HSE06 gives Ta6VCrMn8 intermetallic in I4/mmm an E_form of 0.57 eV atom⁻¹.
r2SCAN predicts that TiIrGe in P-6m2 has a V/N of 15.0 A^3/atom.
HSE06 predicts that manganese bismuth oxide (MnBiO3) in Pm-3m has a net magnetic moment μ of 0.79 μB/atom. When MnBiO3 (perovskite) is measured, the saturation moment per atom is 0.72 μB.
v2-sregTM predicts that Zr2CrIr2CuGa2 in P-4m2 has a net magnetic moment μ of 0.25 μB/atom.
r2SCAN predicts that In5BSb6 in C222 has a V/N of 31.8 A^3/atom.
r2SCAN gives WTeO6 in R-3 a calculated bandgap of 2.40 eV.
r2SCAN predicts that Pd3Au2Ga2 intermetallic in C2/m (-2% uniaxial strain along [001]) (remark: doubtful: the cells may differ in a second way, such as a distortion that only some of them made, so their differences needn't come from the stated change) has a V/N of 16.1 A^3/atom.
r2SCAN gives molybdenum nitride (MoN) in P6_3/mmc (-1.5% biaxial strain in the (11-20) plane, other dimensions held) an average nearest-neighbor distance of 2.129 angstrom, a shortest Mo–neighbor distance in the first coordination shell of 2.112 angstrom and a distance from Mo to its farthest first-shell neighbor of 2.185 angstrom.
r2SCAN gives RuIrCo in Pmm2 (remark: doubtful: two programs disagree under PBEsol) an imaginary refractive index (589 nm) of 5.746 and an imaginary refractive index (193 nm) of 2.174.
PBEsol gives AgHg2GaTe4 in I-4 a lowest optical-branch frequency at the BZ center (negative for an imaginary mode) of 24.17 1/cm.
TASK predicts that sodium holmium sulfide (NaHoS2) in R-3m (remark: not the ground state) has a net magnetic moment μ of 1.00 μB/atom.
SevenNet-l3i5 (machine-learned potential) gives ordered Ba0.75Ca0.25S in P4/mmm a V/N of 31.5 A^3/atom.
RS-DDH gives C12H12CrO6 in R3 (at 1 GPa) a calculated bandgap of 5.78 eV.
r2SCAN predicts that WPt4Ni3 intermetallic in I4/mmm (remark: doubtful: the average over energy may be far from the value at the Fermi level itself, and can even change the other way) has a mean density of states in a window of roughly ±0.2 eV centred on E_F of 1.083 states/eV per atom.
MACE-MPA-0 (machine-learned potential) gives barium calcium copper silicide (BaCa2Cu2Si2) in R-3m a K_0 of 26 GPa.
EAM (force field) gives TaPtNi2 in P4/mmm a Hill shear modulus of 58.36 GPa, an isotropic Young's modulus in the Voigt–Reuss–Hill (VRH) scheme of 159.3 GPa, a single-crystal elastic constant C11 of 224.3 GPa, a single-crystal elastic constant C12 of 170.9 GPa, a single-crystal elastic constant C13 of 183.5 GPa and a single-crystal elastic constant C33 of 251.4 GPa.